DFT results

At the VASP (r2SCAN) level, silicon doped with 1×10¹³ cm⁻³ of arsenic at a strain of +0.08% (remark: the next with an even envelope) shows a level spacing ΔE (ground to next level) of 8.52 meV.

According to effective-mass theory with HSE06 parameters and dopant level, InP (dopant: Cd, dopant density: 1×10¹⁵/cm³, applied strain: +0.6%) (remark: the next with an even envelope) has a level spacing ΔE (ground to next level) of 29.0 meV.

At the VASP (PBEsol) level, GaP with 5×10¹⁶ cm⁻³ Mg at +0.4% strain (remark: the next with an even envelope) shows a level spacing ΔE (ground to next level) of 20.9 meV.

At the VASP (r2SCAN) level, +0.4%-strained Si with Al doping of 1 × 10¹⁵ cm⁻³ (remark: the next with an even envelope) shows a level spacing ΔE (ground to next level) of 29.5 meV.